DFT results

Task: estimate the Boltzmann equation in r2SCAN result for hexagonal NaNbS2 (#194).
Answer: coherence fraction κ_C/(κ_P + κ_C) at 300 K from r2SCAN BTE calculations 0.73 %, ratio of maximum to minimum directional lattice thermal conductivity at 300 K from the Boltzmann transport equation with the r2SCAN functional 4.07, lattice contribution to the thermal conductivity along the least conducting axis at 300 K, calculated by solving the BTE with the r²SCAN functional 4.64 W/(m·K), r2SCAN BTE mode-averaged phonon linewidth normalized by frequency at 300 K 0.82 %, directionally averaged lattice thermal conductivity κ_L at 300 K from the r2SCAN phonon BTE 14.15 W/(m·K) and average lattice thermal conductivity at 300 K for a grain size of 20 nm (r2SCAN) 5.06 W/(m·K)

Q: What does r2SCAN+rVV10 give for trigonal Li2HfAs2 (#164)?
A: The shear modulus is 49 GPa and the Young's modulus of elasticity is 118 GPa.